When lanthanum orthovanadate in I4_1/a, No. 88 (temperature: 600) is calculated with Boltzmann equation in PET-MAD, on a structure that the potential relaxed and DFT didn't, the relative coherence contribution to the lattice thermal conductivity at 600 K (BTE, machine-learned potential) is 18.65 %, the MLIP-BTE ratio of four-phonon to total scattering for heat-conducting modes at T = 600 K is 10.0 %, the mean free path above which phonons carry half of the heat at 600 K (Boltzmann transport, machine-learned potential) is 8.5 nm, the lattice thermal conductivity along the a axis at 600 K from the Boltzmann transport equation with a machine learning interatomic potential is 2.89 W/mK, the lattice thermal conductivity along the b axis at 600 K from the Boltzmann transport equation with a machine-learning potential is 2.89 W/mK and the κph ∥ c (600 K, BTE, ML potential) is 2.08 W/mK.